* alpha-GaGeTe: an optimally tuned hybrid (PBE-based, with a spin-orbit correction) calculated energy difference ΔEg between the smallest direct and fundamental band gaps using the optimally tuned (OT) hybrid 0.00 eV
* CsPt in P6₃/mmc, #194: r2SCAN compression modulus 31 GPa